First-principles data

DFT-HSE06 run on Si (elemental silicon), C-vacancy complex, in its lowest form at each charge (remark: the spin is unsure) finished: ΔE^f (q = 0, hydrostatic, ΔV/V0 = -1.5%) = -288 meV, ΔE^f (q = 0, hydrostatic, ΔV/V0 = +1.5%) = 257 meV, change in defect formation energy at -2% biaxial strain in the (001) plane, most favorable orientation, charge state 0 = -764 meV, change in defect formation energy at +2% biaxial strain in the (001) plane, most favorable orientation, charge state 0 = 285 meV, formation energy at -1% strain under [110] uniaxial stress relative to the unstrained crystal, charge state 0, energetically most favourable orientation = -294 meV, formation energy at +1% strain under [110] uniaxial stress relative to the unstrained crystal, charge state 0, energetically most favourable orientation = 15 meV
r²SCAN+rVV10 run on organosilicate glass (SiCOH) with CH2 as a quarter of its bridges (modelled as Si32C16O48H32), reaction Si-C + H2 → Si-H + H-C of one molecule with one Si-C bond, at one 1.88 Å bond picked for a low transition state, with the attacked Si bonded to 1 O and 3 C, and the leaving C to 2 H and 2 Si at angles of 107°, 108° and 117° to the bond, in the product (remark: the glass is a bond-switching model) finished: leaving-group distance d(Si–C_lg) at the attacked Si = 3.48 angstrom, interatomic distance from the attacked Si center to the attacking H of the reacting molecule = 1.47 angstrom, internuclear distance r between the attacking and transferred H atoms of the molecule = 2.51 angstrom, interatomic distance between the departing C and the migrating H = 1.09 angstrom
r²SCAN + Boltzmann transport with a constant mean free path run on BaPd2Sb2 [P4/nmm], r2SCAN structure (remark: this method missed its lab check; the bands' parts of the mean Hall coefficient nearly cancel, so unequal scattering could change even its sign; so anisotropic that a polycrystal's value can lie far from the mean) finished: nH(295 K) from the magnitude of the mean Hall coefficient = 6.73 ×10²² cm⁻³, carrier Hall mobility normalised to a mean free path of 1 nm at 295 K = 0.527 cm² V⁻¹ s⁻¹
PBE0-D3(BJ) run on the gas-phase reaction Ta(NtBu)(OtBu)3 → Ta(NtBu)(OtBu)2 + OtBu (remark: not checked against measurements) finished: bond strength as the dissociation enthalpy at T = 298 K = 473.5 kJ/mol, ΔS of reaction at T = 298 K and p = 1 bar = 230 J/(mol K)
r²SCAN+rVV10 run on SiH2(NEt2)2 adsorbed on fluorinated monoclinic HfO2(-111), with 18.3 F per nm², coverage 0.57 per nm², intact (remark: the surface is metastable, as it has a lower form; a bond of the surface opens) finished: Q_Bader(adsorbate), net = 0.28 e, vacuum level shift ΔE_vac due to adsorption = -1.63 eV
HSE06 on r²SCAN geometries run on amorphous Ga-Zn mixed oxide with a molar Ga-to-Zn ratio of 1:5, O vacancy (charge +1; the missing O was bonded to 1 Ga and 3 Zn; nearest metals Zn at 1.4 Å, Zn at 2.1 Å, Zn at 2.2 Å, Ga at 2.3 Å and Zn at 3.4 Å) (remark: not checked against measurements; a learned potential made the glass; this form is never the stable one in HSE06) finished: overall ESR hyperfine broadening from In, Ga and H nuclei (standard deviation σ) = 2.7 mT, overall ESR hyperfine broadening from In, Ga and H nuclei (standard deviation σ, single dominant nucleus excluded) = 2.2 mT, spin participation number divided by the number of atoms in the cell (N ≈ 150) = 0.054
ωB97M-V//PBE0-D3(BJ) run on the gas-phase reaction CH2CHNCH2 → CH2CH + CH2N (remark: not checked against measurements) finished: ΔH_298K of reaction = 366.1 kJ/mol
HSE06 (relaxed in HSE06) run on molecule of O2 occupying an interstice in an amorphous oxide of Ga and Zn in the atomic ratio 1:2, at a site beside a void where it rests at charge 0 as a triplet O2 molecule, with O bonded to no metal, and O bonded to Zn at 2.48 Å (remark: a learned potential made the glass; not checked against measurements, and a related check on crystals missed; one site in one model; includes a lasting rearrangement of the glass) finished: effective correlation energy U = 0.06 eV
RPBE//rev-vdW-DF2 run on step with initial state CH* and final state C* + H* on Ru (0001) finished: energy barrier for the surface reaction from the adsorbed initial state = 0.90 eV
rev-vdW-DF2 run on reaction between adsorbed Al(N(CH3)2)3 and adsorbed TaI5 yielding Al(N(CH3)2)3I and TaI4 adsorbates on aluminum-terminated Al3Ta(110) (remark: this method missed its lab check) finished: E_act vs. separately adsorbed reactants = 1.01 eV
ωB97M-V/SMD//B3LYP-D4 run on the seventh transition state in the aqueous cleavage of the Si-N bond of Si(NH2)3-N(CH3)SiH3 (a cluster model of SiCN) by water (helped by H3PO4), 3 further explicit waters, etchant at 1 mol/L, associative path; at this point: H transfer finished: bond order (Wiberg) of the Si–N linkage to the departing fragment = 0.78, q_IAO(central Si) = 1.75 e, IAO charge q(N) of the leaving atom = -1.02 e
r²SCAN+rVV10 run on few-layer WS2 (N = 4, stacking order AbA BcB AbA BcB), sites lettered from the bottom, anions in capitals, in an applied vertical field D/ε0, positive upward, atoms held fixed, steps are vacuum above minus below, without the applied field's own drop (remark: not checked against measurements) finished: potential jump in a -2 V/nm applied perpendicular field = -4129.4 mV, potential jump in a -1 V/nm applied perpendicular field = -2094.5 mV, potential jump in a -0.4 V/nm applied perpendicular field = -869.7 mV, potential jump in a 0 V/nm applied perpendicular field = -53.1 mV, potential jump in a 0.4 V/nm applied perpendicular field = 763.5 mV, potential jump in a 1 V/nm applied perpendicular field = 1988.2 mV
RPBE on rescaled r²SCAN geometries run on Rh [Fm-3m], free-standing 3.08 nm thick (111) film, 14 atomic layers, 300 K, current along [1-21] (remark: not checked against measurements; functionals differ widely on its moments) finished: Sharvin conductance per unit width with EF shifted by -0.2 eV = 74.2 G₀/nm, Sharvin conductance per unit width with EF shifted by -0.1 eV = 71.9 G₀/nm, Sharvin conductance per unit width with EF shifted by +0.1 eV = 70.7 G₀/nm, Sharvin conductance per unit width with EF shifted by +0.2 eV = 71.2 G₀/nm
r²SCAN ΔSCF on r²SCAN+rVV10 geometries run on (101)-oriented α-cristobalite SiO2 with a single-silanol surface concentration of 4.9 × 10¹⁴ cm⁻², surface O atom (bonded to Si, and to Si of the adsorbate; level with the adsorbate-free surface's top heavy atom) beside the adsorbed product of the step O-SiMe2(NMe2)* + H2O2 → O-SiMe2(OOH)* + HNMe2 (earlier: SiMe2(NMe2)2 binds at O-H and loses NMe2 as HNMe2), coverage 0.61 per nm² (remark: its lab check passed, but had no case like this; the product may have lower forms) finished: oxygen 1s ionisation energy referred to the adsorbate-free surface's vacuum level after calibration against a single measured line = 537.72 eV, O 1s binding energy shift relative to the substrate peak = -0.25 eV, ΔBE_initial(O 1s) vs. substrate peak = -0.26 eV, core-hole screening contribution to the O 1s BE shift relative to the substrate signal = 0.01 eV
PBE0-D3(BJ)//ωB97X-D3(BJ) run on gas-phase dissociative ionization e⁻ + Si(OH)3(OEt) → Si(OH)3⁺ + OEt + 2 e⁻ (remark: not checked against measurements; a structure keeps a stray imaginary mode) finished: thermochemical reaction threshold ΔE(0 K) = 11.79 eV
r²SCAN+rVV10//rev-vdW-DF2 run on elementary step AlH2I* → AlHI* + H* on the Al-terminated (110) surface of γ-TiAl (remark: the same calculation in rev-vdW-DF2 missed its lab check; the slab's lower magnetic state isn't used) finished: apparent activation barrier, referenced to the gas-phase reactant = -2.36 eV